Calculated properties

At the DFT (r2SCAN) level, NiTaB [Pnma] shows a volume of 10.8 Å³ per atom.

According to DFT (r2SCAN), Fe4Al3 [I4/mmm] has a volume of 12.7 Å³ per atom.

According to DFT (r2SCAN), Ni$_2$FeGd [R$\bar{3}$m] has a volume of 15.0 Å³ per atom.

At the r2SCAN+rVV10 level, ZnCdSb$_4$ [P4$_1$] shows a volume of 32.9 Å³ per atom.

At the DFT (r2SCAN) level, Ti$_4$Be$_4$Pb$_2$Sr$_3$O$_{17}$ [C2] shows a volume of 11.3 Å³ per atom.

At the HSE06+D3 level, PbSbSeSF [C2/m] shows a volume of 22.9 Å³ per atom.

At the DFT (r2SCAN) level, SnHgSrBa [Amm2] shows a volume of 37.3 Å³ per atom.

At the r2SCANh level, TlLaSe2 [R-3m] shows a volume of 32.4 Å³ per atom.

According to DFT (r2SCAN), NaTl2Cl3 [Cmmm] has a volume of 28.8 Å³ per atom.

According to DFT (PBEsol), Ti2BS [R-3m] has a volume of 12.9 Å³ per atom.

At the DFT (r2SCAN) level, NbTiB$_4$ [Cmcm] shows a volume of 8.9 Å³ per atom.

According to r2SCAN+rVV10, BaGe2Te3Se2 [Fd-3m] has a volume of 32.4 Å³ per atom.